{"formula": "rearranged form of bare monoclinic HfO2(001), then modified (added HCl: 2.8 per nm²)", "case": "recoil ejection of HfCl from the surface, HfCl with 5 Hf-O bonds to the surface given a translational kick straight out along the normal, its Hf starting 2.05 Å under the highest atom, in a 1.06 nm² cell at 0 K", "xc": "DFT (r2SCAN)", "remark": "not checked against measurements", "frozen-atom removal energy (to take neutral HfCl far away with every atom frozen) [eV]": 19.72}
{"formula": "surface obtained by adding 8.4 H atoms per nm² to the bare (100) face of TiN", "case": "recoil ejection of TiH from the surface, TiH kicked collectively along the outward normal, 4 Ti–N + 1 Ti–H bonds to the surface, Ti depth 2.78 Å below the top atom, cell area 0.71 nm², 0 K", "xc": "r²SCAN+rVV10 on r²SCAN geometries", "remark": "not checked against measurements", "frozen-atom removal energy (to take neutral TiH far away with every atom frozen) [eV]": 8.14}
{"formula": "clean MgO(100) after replacing O with 2 F at 2.8 nm⁻²", "case": "recoil ejection of MgF from the surface, kick along the outward normal to the group MgF as a whole with ligands that it shared with its neighbours, which has 3 Mg-F and 1 F-Mg bonds to the surface and whose Mg is outermost, 1.41 nm² cell at 0 K", "xc": "r²SCAN+rVV10 on r²SCAN geometries", "remark": "not checked against measurements", "frozen-atom removal energy (to take neutral MgF far away with every atom frozen) [eV]": 11.14}
{"formula": "(2×1)-O phase on W(110), with half a monolayer of O in threefold hollow sites", "case": "recoil ejection of O from the surface, O recoil at polar 25° from the outward normal, random open azimuth, O outermost with 3 bonds to surface W atoms, 1.13 nm² slab cell, 0 K", "xc": "RPBE on r²SCAN geometries", "remark": "the same calculation in r2SCAN missed its lab check on differences between elements' cohesive energies", "frozen-atom removal energy (to take neutral O far away with every atom frozen) [eV]": 6.83}
{"formula": "clean amorphous InGaZnO4 after addition of HCl at 1.7 nm⁻²", "case": "recoil ejection of Cl from the surface, T = 0 K, cell area A = 1.16 nm², outward recoil ⊥ surface, Cl bound to 1 surface Ga, height −0.61 Å relative to the topmost atom", "xc": "RPBE on r²SCAN geometries", "remark": "not checked against measurements; a learned potential made the glass", "frozen-atom removal energy (to take neutral Cl far away with every atom frozen) [eV]": 3.95}
{"formula": "clean Ru(10-10)", "case": "recoil ejection of Ru from the surface, outward normal recoil of the highest atom, an Ru with 8 Ru-Ru surface bonds, cell area 0.92 nm², 0 K", "xc": "PBEsol on r²SCAN geometries", "remark": "the same calculation in r2SCAN missed its lab check on differences between elements' cohesive energies", "frozen-atom removal energy (to take neutral Ru far away with every atom frozen) [eV]": 9.28}
{"formula": "bare CoSi2(111), ending in a Si-Co-Si trilayer", "case": "recoil ejection of Si from the surface, kick along the outward normal to the Si atom, which has 3 Si-Si and 3 Si-Co bonds to the surface and is outermost, 1.10 nm² cell at 0 K", "xc": "DFT (r2SCAN)", "remark": "not checked against measurements", "frozen-atom removal energy (to take neutral Si far away with every atom frozen) [eV]": 6.19}
{"formula": "non-crystalline Si2N2O carrying NH2 (1.7 per nm²), OH (3.4 per nm²) and NH (3.4 per nm²)", "case": "recoil ejection of Si(NH2) from the surface, Si(NH2) kicked collectively along the outward normal, 2 Si–O + 1 Si–N bonds to the surface, Si depth 2.33 Å below the top atom, cell area 1.18 nm², 0 K", "xc": "HSE06 on r²SCAN geometries", "remark": "not checked against measurements; a learned potential made the glass", "frozen-atom removal energy (to take neutral Si(NH2) far away with every atom frozen) [eV]": 14.51}